Calculated properties

[r2SCAN+U+rVV10 shifted to the HSE06 gap] magnesium iron chloride (MgFe2Cl8) (space group C2/m): zero-frequency electronic refractive index = 1.83, high-frequency dielectric constant = 3.34, index of refraction at 589 nm = 1.90, static electronic birefringence = 0.135, optical birefringence at 589 nm = 0.179, νd = 13